Computed values

We ran PBEsol on the Fe-Ir compound FeIr$_3$ (No. 194) (lattice fixed to that of WIr$_3$) and found that its magnetization M is 0.7 Bohr magnetons per atom.